DFT results

Formula	System	Method	Remark	Electric quadrupole coupling constant C_Q of the O-17 nucleus [MHz]	Quadrupolar asymmetry
glassy InGaZnO<sub>4</sub>	O atom (bonded to 2 Ga and 1 Zn at 1.85 to 1.93 Å), quenched structure 4, no defects	DFT (r2SCAN)	such values missed their lab check; a learned potential made the glass	3.15	0.20